Calculated properties

| formula | space group | functional | result |
|---|---|---|---|
| GaV2Te4 | C2/m | r²SCAN+rVV10 | average volume of gallium atoms by Bader partitioning 18.5 Å³; average volume of vanadium atoms by Bader partitioning 12.0 Å³; average volume of tellurium atoms by Bader partitioning 34.3 Å³ |
| Ge$_2$AsTe$_4$ | C2/m | r²SCAN+rVV10 | average volume of germanium atoms by Bader partitioning 18.9 Å³; average volume of arsenic atoms by Bader partitioning 20.5 Å³; average volume of tellurium atoms by Bader partitioning 34.4 Å³ |
| Sc$_2$GeO$_5$ | C2/c | r2SCAN | average volume of scandium atoms by Bader partitioning 8.7 Å³; average volume of germanium atoms by Bader partitioning 7.5 Å³; average volume of oxygen atoms by Bader partitioning 15.3 Å³ |
| KMgZnBr$_5$ | C2/c | r²SCAN+rVV10 | average volume of potassium atoms by Bader partitioning 22.1 Å³; average volume of magnesium atoms by Bader partitioning 6.0 Å³; average volume of zinc atoms by Bader partitioning 13.7 Å³; average volume of bromine atoms by Bader partitioning 38.9 Å³ |